Simulation summary

1. H-saturated Ge(100)-(2×1) dimer surface, one H per dimer atom, reaction Ge-H* + AlCl3 → Ge-AlCl2* + HCl (ligand exchange on a hydrogen-ended surface), surface cell area 1.28 nm²: transition-state theory on ωB97M-V//r²SCAN+rVV10 (remark: not checked against measurements; a higher saddle may lie on the way; other bonds change too) log10 of the rate constant in s⁻¹ from the adsorbed state at 400 °C 1.1
2. (101) face of α-cristobalite (SiO₂) bearing 4.9 single silanols (≡Si–OH) per square nanometre, reaction O-GaMe2* + iPrOH → O-GaMe(OiPr)* + CH4 (co-reactant's ligand exchange; following O-H* + GaMe3 → O-GaMe2* + CH4; the grafted Ga is bonded to one O and one OH of the surface), 1.63 nm² surface cell: transition-state theory on RPBE//r²SCAN+rVV10 (remark: r2SCAN+rVV10 missed its lab check on barriers) log10 of the rate constant (s⁻¹) for reaction from the adsorbed state at 100 °C -0.1, log10 of the rate constant (s⁻¹) for reaction from the adsorbed state at 200 °C 2.6, log10 of the rate constant (s⁻¹) for reaction from the adsorbed state at 300 °C 4.5, log10 of the rate constant (s⁻¹) for reaction from the adsorbed state at 400 °C 5.7
3. otherwise clean 2×1 surface of fully strained Si₀.₅Ge₀.₅(001) on Si, in-plane strain −2.0%, reaction SbH* → Sb* + H* (decomposition of an adsorbed fragment; the group's H moves to a surface Ge atom that is bonded to its site) bridging neighbouring atoms of two dimers in one row (Si and Si), surface cell area 2.36 nm²: transition-state theory on HSE06-D3(BJ)//r²SCAN+rVV10 (remark: r2SCAN+rVV10 missed its lab check on barriers; one random arrangement of the alloy; the reference surface relaxed to a lower form) decadic logarithm of the kinetic constant for passing over the barrier, k in s⁻¹, at 400 °C 7.7, decadic logarithm of the kinetic constant for passing over the barrier, k in s⁻¹, at 600 °C 8.9, decadic logarithm of the kinetic constant for passing over the barrier, k in s⁻¹, at 800 °C 9.6, decadic logarithm of the kinetic constant for passing over the barrier, k in s⁻¹, at 1000 °C 10.1
4. β-Si₃N₄(101̄0) slab capped with 4.5 NH₂/nm² and 4.5 NH/nm², etch step (*N)SiF3 + HF(g) + NH3(g) → *NH + NH3(g) + SiF4(g) (HF breaking the last Si-N back bond, with NH3 as the proton's relay; once the site has reacted with 2 HF; the site also has a dative bond to *NH2), 1.32 nm² supercell: transition-state theory on r²SCAN+rVV10 (remark: this method missed its lab check on barriers; the products lie above the transition state) log10 of the rate constant in s⁻¹ for reaction from the adsorbed state at 25 °C -4.5, log10 of the rate constant in s⁻¹ for reaction from the adsorbed state at 250 °C 2.5, log10 of the rate constant in s⁻¹ for reaction from the adsorbed state at 600 °C 6.2
5. Si(110), with one H on each top Si atom, etch step (*Si)(*SiH)SiF2 + HF(g) + HF(g) → (*Si)SiF3 + *SiH2 + HF(g) (HF breaking the Si-Si chain bond, with a second HF as the proton's relay; once the site has reacted with 1 HF), 1.25 nm² cell: transition-state theory on HSE06-D3(BJ)//r²SCAN+rVV10 (remark: r2SCAN+rVV10 missed its lab check on barriers; a lower path may exist; other bonds change too) log10 of the rate constant in s⁻¹ for reaction from the adsorbed state at 25 °C -17.3, log10 of the rate constant in s⁻¹ for reaction from the adsorbed state at 250 °C -5.3, log10 of the rate constant in s⁻¹ for reaction from the adsorbed state at 600 °C 1.0
6. hydroxylated HfO₂(1̄11) of the monoclinic phase, with 2.3 terminal and 2.3 bridging OH groups per nm², reaction O-H* + Si2H6 → O-SiH3* + SiH4 (first ligand exchange), 1.31 nm² surface cell: transition-state theory on r²SCAN+rVV10 (remark: this method missed its lab check on barriers) log10 of the rate constant (s⁻¹) for reaction from the adsorbed state at 300 °C 5.3, log10 of the rate constant (s⁻¹) for reaction from the adsorbed state at 400 °C 6.3
7. otherwise clean GaN(10-10), strained by −1.5% in its plane, reaction H* + H* → H2(g) (recombinative desorption) at two bonded surface atoms (Ga-H and N-H), 1.28 nm² cell: transition-state theory on RPBE//r²SCAN+rVV10 (remark: r2SCAN+rVV10 missed its lab check on barriers) decadic logarithm of the kinetic constant for passing over the barrier, k in s⁻¹, at 700 °C 1.4, decadic logarithm of the kinetic constant for passing over the barrier, k in s⁻¹, at 900 °C 3.4, decadic logarithm of the kinetic constant for passing over the barrier, k in s⁻¹, at 1100 °C 4.9